Calculated properties

orthorhombic ordered W0.25Mo0.75S1.5Se0.5 (#44); GFN1-xTB (tight binding) (remark: doubtful: it relaxed to a cell whose proportions differ from the given one's by over 8%); electron band mass 0.82 m_e
orthorhombic AlGaS2Se (#36), +1.6% biaxial strain in the (010) plane, other dimensions held; PBEsol+D3(BJ); electron band mass 0.43 m_e
orthorhombic Cu3BrI2 (#44); PBEsol; electron band mass 0.14 m_e
monoclinic SbAs3Se6 (#11); r2SCAN+D3(BJ); electron band mass 0.24 m_e
monoclinic SrCF (#12), -4.5% biaxial strain in the (001) plane, other dimensions held; HSE06; electron band mass 0.78 m_e
MnH12TeO9 (R3), at 3 GPa; r2SCAN; electron band mass 1.52 m_e
cubic Ba2CrNbO6 (#225), +1.6% uniaxial strain along [111]; TASK (remark: not the ground state; doubtful); electron band mass 0.49 m_e
rhombohedral LiBaCa3B3N6 (#166); mTASK; electron band mass 0.71 m_e
orthorhombic SrMg2O3 (#71), on the lattice of BaMg2O3; AM05; electron band mass 0.34 m_e
hexagonal LiTaO2 (#194); HSE06; electron band mass 1.70 m_e
hexagonal Li2Ba2PBi (#187); LDA (remark: doubtful); electron band mass 0.18 m_e
trigonal LaNiO6I (#149); HISS; electron band mass 0.67 m_e
tetragonal LaSrO2Br (#107); revTPSS; electron band mass 0.45 m_e
monoclinic SbGa3Se4Te2 (#8), +1.6% uniaxial strain along [100], other dimensions held; r2SCAN; electron band mass 0.58 m_e
triclinic C10H24Cu2N4O8 (#2); HSE06+D3(BJ) (remark: not the ground state; doubtful); electron band mass 5.41 m_e
monoclinic InSb3S2Te4 (#6); r2SCAN+D3(BJ) (remark: doubtful); electron band mass 0.37 m_e
rhombohedral Al6MoO12 (#148); PBEsol (remark: doubtful); electron band mass 6.16 m_e
trigonal In5AlAs4Sb2 (#156); HISS; electron band mass 0.05 m_e
trigonal Ca2AsI (#156), +2.25% shear strain between [0001] and [1-100]; r2SCAN+SOC (remark: doubtful); electron band mass 0.76 m_e
trigonal ordered Rb0.5Na0.5AgTe (#164); r2SCAN; electron band mass 0.11 m_e
triclinic RbPH (#1), on the lattice of CsPH; BEEF-vdW; electron band mass 0.56 m_e
Be2CuInTe4 (I-42m); TASK; electron band mass 0.34 m_e
cubic LiLuNiSi (#216); r2SCAN; electron band mass 0.62 m_e
monoclinic ordered Sn0.25Si0.75O2 (#5), +4.5% biaxial strain in the (001) plane, other dimensions held; PBEsol; electron band mass 0.83 m_e
orthorhombic Li2HgGeS2Se2 (#42), -2% biaxial strain in the (001) plane; HSE06; electron band mass 0.20 m_e
rhombohedral Ag3TaSSe3 (#160), +2% biaxial strain in the (11-20) plane, other dimensions held; PBEsol; electron band mass 0.42 m_e
trigonal Ba3MgTa2S9 (#164); TASK; electron band mass 0.32 m_e
tetragonal RbNa2VO4 (#121); SCAN+rVV10; electron band mass 2.27 m_e
Si6H14O5 (C2), at 3 GPa; r2SCAN+D3(BJ); electron band mass 1.03 m_e
triclinic C14H10N4O4 (#2), -2.4% uniaxial strain along [100]; r2SCAN; electron band mass 3.31 m_e
tetragonal RbMgAuTe2 (#119); TM; electron band mass 0.14 m_e
monoclinic NbOBr2 (#5); rev-vdW-DF2; electron band mass 0.93 m_e